DFT results

At the hybrid DFT (HSE06) level, a Bi_Ta^0 center in rhombohedral double perovskite Ba2BiTaO6 (40-atom simulation cell) shows a calculated gap between filled and empty levels of 0.865 eV.
At the HISS level, neutral antisite vanadium on the S sublattice in CsVS2O8 (#147) (36-atom simulation cell) shows a calculated gap between filled and empty levels of 0.775 eV, a net spin moment of the cell of 5 μB and a largest spin moment on one atom of 1.343 μB.
At the hybrid DFT (HSE06) level, a Co_Ge center in Y2GeO5 (#15) (1 of 4 replaced) shows a calculated gap between filled and empty levels of 3.061 eV, a net spin moment of the cell of 5 μB and a largest spin moment on one atom of 3.203 μB.
According to r2SCAN+D3(BJ)-ATM, LuGaB2O5N (#1) (two dopants in close proximity) has a calculated gap between filled and empty levels of 1.446 eV.